Q: What does RPBE ΔSCF on r²SCAN+rVV10 geometries give for a surface Ru atom (bonded to 9 Ru, and to C of the adsorbate; level with the adsorbate-free surface's top heavy atom) beside intact adsorbed 3-hexyne on adsorbate-free Ru(0001) (at a coverage of 0.99/nm²) (remark: its lab check passed, but had no case like this)?
A: The Ru 3d5/2 binding energy (referenced to the Fermi level, calibrated to one measured line) is 279.77 eV and the Ru 3d5/2 BE shift from the substrate signal is -0.23 eV.